Computed values

Compound	Space group	Case	Functional	Remark	Result
SrCa(CO3)2	Pmc21	O vacancy, site 2b at 0.5 0.15 0.88	r2SCAN with HSE06 band edges	-	photoluminescence linewidth at 300 K for recombination of a conduction-band electron with the defect in charge state +1 1.02 eV
monoclinic Dy₂O₃	-	substitutional calcium impurity at the dysprosium site, atomic position 4i: 0.47, 0, 0.19	r2SCAN with HSE06 band edges	-	photoluminescence linewidth at 300 K for recombination of a conduction-band electron with the defect in charge state 0 0.59 eV
LiNbO3-type ZnTiO₃	-	substitutional cobalt impurity at the zinc site	r2SCAN with HSE06 band edges	further charges may be stable	photoluminescence linewidth at 300 K for recombination of a conduction-band electron with the defect in charge state +2 0.52 eV
MoO3	Pna21	Sb on Mo's site	r2SCAN with HSE06 band edges	-	photoluminescence linewidth at 300 K for recombination of a conduction-band electron with the defect in charge state 0 0.64 eV
Ti₂Ir₂BiAs (titanium iridium bismuth arsenide)	No. 6	substitutional carbon impurity at the arsenic site, site 1a: 0.99 0 0.51	r2SCAN with HSE06 band edges	further charges may be stable	photoluminescence linewidth at 300 K for recombination of a conduction-band electron with the defect in charge state 0 0.32 eV
Sm(IO₃)₃	No. 14	substitutional erbium impurity at the samarium site	r2SCAN with HSE06 band edges	-	PL band width W(300 K) for hole capture by the -2 state 0.60 eV
Zn2Ge2AsP3	C2	As vacancy	r2SCAN with HSE06 band edges	further charges may be stable	photoluminescence linewidth at 300 K for recombination of a conduction-band electron with the defect in charge state 0 0.27 eV
SrLaAgSe₂S	No. 63	hydrogen interstitial defect	r2SCAN+rVV10 with HSE06 band edges	-	photoluminescence linewidth at 300 K for recombination of a conduction-band electron with the defect in charge state 0 0.44 eV